Calculations on an ordered monolayer of the amine C10H6F17N (R-NH2 → RNH2*, R = 1H,1H,2H,2H-perfluorodecyl) on bare rutile SnO2(110) (1.86 molecules per nm², 2 per cell) with rev-vdW-DF2 (remark: not checked against measurements; sensitive to the slab's thickness) yield a reaction energy per molecule (from the uncoated surface and the gas, negative if favourable) of -2.55 eV and a reaction energy per area (from the uncoated surface and the gas, negative if favourable) of -4.8 eV/nm².
With PBEsol, we obtain for ZnO in the flat-layer P6_3/mmc-type hexagonal structure (planarity imposed), 8.33% of cation sites occupied by Mn (relaxed lattice parameters and positions (zero stress), one Zn44Mn4O48 SQS, no configurational averaging) (remark: not checked against measurements; a structure has almost no gap, so the k-mesh may be too coarse) an energy relative to the wurtzite phase of 113.1 meV per formula unit.
Calculations on an O atom (bonded to 1 Ga and 3 Zn; 3.04 Å from the defect) at an O vacancy (charge 0; the missing O was bonded to 1 Ga and 3 Zn; nearest metals Zn at 1.6 Å, Zn at 1.7 Å, Ga at 1.8 Å, Zn at 2.3 Å and Zn at 3.5 Å) in amorphous Ga-Zn oxide (Ga:Zn = 1:2) with HSE06 on r²SCAN geometries (remark: such values missed their lab check; a learned potential made the glass) yield a quadrupole coupling C_Q of ¹⁷O of 3.71 MHz.
With RPBE ΔSCF on r²SCAN+rVV10 geometries, we obtain for a C atom (in C2H5Ga; bonded to 3 H and C) of reacted GaEt3 (split into C2H5Ga (on Pt) and 2 × C2H5 (on Pt)) on bare Pt(111) (coverage 0.94 per nm²) (remark: its lab check passed, but had no case like this; other products may be lower; a charge-transfer final state, so the main line may lie higher) a core-level C 1s binding energy (from the Fermi level, calibrated to one measured line) of 284.57 eV.
Calculations on a parallel-plate capacitor of wurtzite-type AlN(0001) with both Cr(111) plates grounded (t_FE = 8 cation layers, Cr (bcc) strained to the FE, abrupt interfaces, single domain) with spin-polarized r²SCAN+rVV10 on geometries relaxed without spin (remark: the same calculation in r2SCAN+rVV10 missed its lab check; an electrode reconstructed; includes any change in the interface's bonding) yield a change in the electron barrier on polarization switching (pointing away from the electrode minus toward it) of -0.42 eV.
Calculations on the band of the N-C stretch of CH2 bonded to C and N (mixed with the N-C stretch of CH3 bonded to N; one mode per cell) at the reacting site before the step O-H* + (O)2Hf(NEtMe)2* → (O)3Hf(NEtMe)* + HNEtMe (earlier: Hf(NEtMe)4 binds at O-H and loses NEtMe as HNEtMe, then the grafted group loses NEtMe as HNEtMe to another O-H) on amorphous SiO2 slab bearing 4.1 OH per square nanometer of surface (A_cell = 1.5 nm²) with PBEsol (remark: one small patch, and a learned potential made the glass) yield a mean length of the stretching bonds of 1.460 Å.
With DD-PBE0 on HSE06 geometries, we obtain for Co on Al's site in alpha-Al2O3 in R-3c (charge +1, spin 1/2, about C3 symmetry) a net spin on all the Al atoms of 0.01 electrons, a net spin on all the Co atoms of 1.18 electrons and a net spin on all the O atoms of -0.18 electrons.
With harmonic transition-state theory on RPBE//rev-vdW-DF2, we obtain for the reaction Ti(C6H6)2* → Ti(cyclo[CCHCHCHCHCH])(C6H6)* + H* on Si/Ti-terminated Ti5Si3(0001) (remark: the program warned about an electronic state) a log10 of the forward rate constant in s⁻¹ (200 °C) of 10.7, a log10 of the forward rate constant in s⁻¹ (300 °C) of 11.1, a log10 of the forward rate constant in s⁻¹ (400 °C) of 11.4, a log10 of the backward rate constant in s⁻¹ (300 °C, per site at unit coverages) of -6.5 and a log10 of the reaction probability per collision from the gas (300 °C) of -3.4.
Calculations on K at the Zr position in ordered Hf0.5Zr0.5O2 in P-1 (chemically ordered alloy) with DD-RSH-CAM yield a distance from the K atom to its nearest neighbour, O (charge +1) of 2.30 Å, a displacement of the K atom from the lattice site (charge +1) of 0.33 Å, a distance from the K atom to its nearest neighbour, O (charge 0) of 2.30 Å, a displacement of the K atom from the lattice site (charge 0) of 0.24 Å, a distance from the K atom to its nearest neighbour, O (charge -1) of 2.33 Å and a displacement of the K atom from the lattice site (charge -1) of 0.20 Å.
With RPBE, we obtain for a single Rh adatom at an A step (with a square microfacet) of Ni(111) (remark: the same calculation in r2SCAN+rVV10 missed its lab check on metal adatoms) an adsorption energy at the step's foot, from the free atom (negative if bound) of -4.626 eV.
Calculations on a Ga atom (with a share of the trapped electrons; neighbours O at 1.89, 1.90 and 1.99 Å; nearest metal Zn at 2.43 Å; 3.12 Å from the defect) at interstitial H (charge -1; as a hydroxyl; nearest metals Ga at 2.4 Å, Zn at 2.7 Å, Ga at 2.8 Å, Ga at 3.0 Å and Ga at 3.0 Å) in Ga-Zn-O in the amorphous phase (Ga:Zn at. ratio 2:1) with HSE06 ΔSCF on r²SCAN geometries (remark: not checked against measurements; a learned potential made the glass; metals trap two of the electrons; without the cell's charged background, about 0.2 eV higher per unit of positive charge) yield a core-level Ga 2p binding-energy shift (relative to its element's mean in the defect-free film) of -0.75 eV.
With r²SCAN+rVV10, we obtain for a shorted FeCAP made of (001)-oriented Pca21 HfO2 and (111)-oriented, titanium-terminated TiN electrodes (8 cation planes thick, rock-salt TiN strained to fit the film, abrupt single-domain model, polarization counted from cubic fluorite, polarized from bottom to top, with one O moved from the film's outermost layer into the electrode at the top interface, one per 79 Å², neutral cell, planes counted from the interface that the polarization points away from) (remark: not checked against measurements; an electrode reconstructed; the defect may be spread over several sites) a defect-induced band shift relative to the Fermi level in cation plane 7 of -0.10 eV and a defect-induced band shift relative to the Fermi level in cation plane 8 of -0.12 eV.